Simulation summary

Calculations on Li2O4Rb2Th (C2/m) with r2SCAN (remark: without LO-TO splitting) yield a top zone-centre optical mode of 569 cm^-1.